Within PET-OMat-S (machine-learned potential), VNi2Zn(110) (#123) (9.0 Å thick film) is found to have a surface energy of 2.21 J/m². Within DFT (r2SCAN), Ru2Rh2NiAl5(110) (#99) (8.4 Å thick film) is found to have a surface energy of 2.22 J/m². An As_P center (site 2 of 2) in lithium titanium pyrophosphate (#4) (site fraction 1/8) was studied in PET-OMat-S (machine-learned potential), where its energy of substitution equals 2.42 eV. Ti2NbIn (#63) was studied in hybrid DFT (HSE06) (remark: doubtful: it includes the strain energy of another functional's geometry), where its enthalpy of formation equals -0.17 eV/atom. Ag2GaAl6(100) (#12) (8.5 Å thick film) was studied in DFT (r2SCAN), where its DOS within ~0.2 eV of EF equals 0.362 states/eV per atom. Within r2SCAN+SOC, the (101) surface of Au5Ag4Zn (P4/mmm) (11.4 Å film) is found to have a calculated E_gap of 0.00 eV. Within rVV10, an ultrathin sheet of Nb2Se3 (#156) (2-layer slab) is found to have a DOS within ~0.2 eV of EF of 0.510 states/eV per atom. Within DFT (r2SCAN), a Ga_Se^0 center in BaCu2GaSe4 (#121) (32-atom host supercell) is found to have a mean radial displacement of the defect's first coordination shell (positive outward) of 0.074 Å and a max. displacement of host atoms of 0.268 Å. Within MACE-MPA-0 (machine-learned potential), a V_N^0 center in Ta4Al2CN (#164) (relative to the pure elements, supercell of 32 atoms) is found to have a formation energy E_f of 2.15 eV. Ga4AlSb5 (#119) was studied in hybrid DFT (HSE06), where its calculated width of the largest electronic gap close to EF equals 0.955 eV and its calculated energy separation between the highest filled and lowest empty states equals 0.955 eV. As measured, Al0.2Ga0.8Sb (alloy, F-43m) has a band gap of 0.94 eV (300 K, cast ingot, p-type 8.6e17 to 2.8e18 cm-3, optical). Within DFT (r2SCAN), AuAg8(110) (#139) (6.1 Å thick film) is found to have an average distance from each atom to its closest neighbor of 2.866 Å, a distance between the top and bottom atomic planes of the slab of 4.016 Å and a minimum distance between any two atoms of 2.864 Å. Within BEEF-vdW, NiAuIn4 (#123) (remark: doubtful: it includes the strain energy of another functional's geometry) is found to have an enthalpy of formation of -0.10 eV/atom. Within DFT (PBEsol), a (110) film of Y2ZnIn (about 10 Å thick, with Al for the outermost In) is found to have a WF of 3.62 eV. NaInSi2O6 clinopyroxene(001) (10.3 Å thick film) was studied in vdW-DF2 (remark: doubtful: it includes the strain energy of another functional's geometry), where its surface energy equals 1.34 J/m². Within DFT (r2SCAN), baddeleyite-type titanium dioxide (#14) is found to have a lattice parameter a of 4.809 Å, a lattice constant b of 4.878 Å, a cell length c of 5.035 Å, a density of 4.558 g/cc, an average distance from each atom to its closest neighbor of 1.919 Å and a mean nearest-neighbour (NN) distance of titanium for a coordination number of 7 of 2.027 Å. As measured, it has a density of 4.72 g/cm³ (akaogiite). A Ga_Fe center (next to 4 Fe, 3 Ni and 5 Pt) in Fe5Pt4Ni4 (#2) (site fraction 1/10) was studied in DFT (PBEsol), where its lattice parameter a equals 3.631 Å, its lattice constant b equals 6.932 Å, its cell length c equals 6.919 Å, its average distance from the dopant site to its 12 nearest neighbors equals 2.640 Å and its volume change per atom equals 0.598 %.